Computed values

PET-OMAD-S (machine-learned potential) run on orthorhombic AuMg2Y (Cmcm, no. 63) (remark: without LO-TO splitting) finished: highest zone-center phonon = 253 cm-1
HSEsol run on IrSn2 (Fm-3m), (311) surface, 3.8 Å film finished: work function = 4.32 eV